Computed values

Crystal  Space group  Case  Method  Result
FeNbGe  Pnma, no. 62  (010) surface, 3.8 Å slab  PBEsol  electron affinity 4.47 eV
Nb2Hf3C3N2  -  (110)-oriented slab, around 9 Å in thickness, indices relative to the ordered structure's axes, outermost C exchanged for Si  PBEsol  mean distance to the nearest neighbour 2.220 Å; height between the outermost atoms 9.235 Å; distance from a replaced site to the nearest atom of the rest of the film 2.535 Å